InGa$_3$As$_3$Sb in Amm2, neutral copper interstitial, 32-atom host supercell, chemical potentials taken from the elemental phases | LDA (remark: doubtful: it includes the strain energy of another functional's geometry) | defect formation enthalpy ΔH$_f$ 1.43 eV
Nb$_6$PdGa in Pm-3, neutral antisite palladium on the gallium sublattice, 32-atom host supercell, chemical potentials taken from the elemental phases | HSE06 (remark: doubtful: it includes the strain energy of another functional's geometry) | defect formation enthalpy ΔH$_f$ -0.39 eV
ScFe$_8$Al$_3$ in P3m1, neutral aluminum vacancy (next to 4 Al and 12 Fe), 36-atom host supercell, chemical potentials taken from the elemental phases | r2SCAN | defect formation enthalpy ΔH$_f$ 3.01 eV
NaTlS$_3$ in Cm, neutral antisite sulfur on the thallium sublattice, 30-atom host supercell, chemical potentials taken from the elemental phases | PBEsol | defect formation enthalpy ΔH$_f$ 1.70 eV